- hexagonal AsCuZn (11-20) surface in No. 186, film thickness 8.2 Å: r2SCAN+SOC electron affinity (EA) 4.23 eV